Calculated properties

* Zr6CoAl2 in P-62m: DFT-r2SCAN (remark: the magnetic order is undecided) site magnetic moment (max.) 0.11 μB, saturation magnetic polarisation J_s 0.08 T, Fermi-level spin polarization magnitude 12 %, energy by which FM order is favored over the best competing order 2 meV per magnetic atom
* Ti7Sn4 in R-3m: r2SCAN+rVV10 site magnetic moment (max.) 0.69 μB, saturation magnetic polarisation J_s 0.00 T, Fermi-level spin polarization magnitude 0.00 %